Calculated properties

According to LDA, cubic AuAl (Pm-3m, cubic) has a density of states within about 0.2 eV of the Fermi level of 0.356 states/eV per atom and a mean Fermi velocity of 10.28 10⁵ m/s.
According to PBEsol, tetragonal LaRhAl4Si2 (P4/mmm, tetragonal) has a density of states within about 0.2 eV of the Fermi level of 0.300 states/eV per atom, a shear modulus (Hill average) of 57.10 GPa, a Young's modulus (Hill average) of 145.5 GPa, an elastic constant C11 of 180.9 GPa, an elastic constant C12 of 68.21 GPa and an elastic constant C13 of 68.46 GPa.
According to PBEsol, monoclinic CrW2CN2 (C2, monoclinic) (external pressure of 5 GPa) has a density of states within about 0.2 eV of the Fermi level of 0.542 states/eV per atom, a spin polarisation near the Fermi level of 12.49 % and a largest spin moment on one atom of 0.532 μB.
At the r²SCAN level, tetragonal CaTi2Cu3 (P4/mmm, tetragonal) (in the unit cell of CaTi2Ir3) shows a density of states within about 0.2 eV of the Fermi level of 0.700 states/eV per atom, a spin polarisation near the Fermi level of -0.90 % and a largest spin moment on one atom of 0.607 μB.
According to r2SCAN+SOC, FeS (P63/mmc) has a density of states within about 0.2 eV of the Fermi level of 0.784 states/eV per atom.
At the vdW-DF3-opt2 level, hexagonal Ta2Ga (P63/mmc, hexagonal) shows a density of states within about 0.2 eV of the Fermi level of 0.744 states/eV per atom.
At the vdW-DF3-opt1 level, Zr2MoPd (P4/mmm) (on the lattice of Ti2MoPd) shows a density of states within about 0.2 eV of the Fermi level of 0.501 states/eV per atom and a mean Fermi velocity of 3.506 10⁵ m/s.
At the LDA+SOC level, 4H-Au (P63/mmc) shows a density of states within about 0.2 eV of the Fermi level of 0.309 states/eV per atom and a mean Fermi velocity of 12.04 10⁵ m/s.